DFT results

With r2SCAN on HSE06 geometries, we obtain for Si-site Tc (TcSi) in beta-silicon nitride (P6_3/m) (charge +2, spin 1/2, about Cs symmetry, nucleus: Tc with 4 N at 1.82 to 1.85 Å, part of the defect and with the most spin) (remark: not checked against measurements) a C_Q(⁹⁹Tc) of 14.5 MHz. Calculations on a Ti–Mg defect pair (TiSi–MgSi) in 4H-silicon carbide (4H, charge state 0, S = 1, kk configuration on the Si sublattice, approx. C1 symmetry) with r2SCAN on HSE06 geometries (remark: the ground state is unsure) yield a total net spin on carbon atoms of 1.82 electrons, a total net spin on magnesium atoms of 0.09 electrons, a total net spin on silicon atoms of 0.05 electrons and a total net spin on titanium atoms of 0.04 electrons.